First-principles data

When Ca1 Ge1 Sr1(100) (Pnma) is calculated with r2SCAN, the surface energy is 0.68 J/m2. When S1 Se2 Zn3 (Cc) is calculated with r2SCAN, the shear modulus is 32 GPa and the Young's modulus is 83 GPa.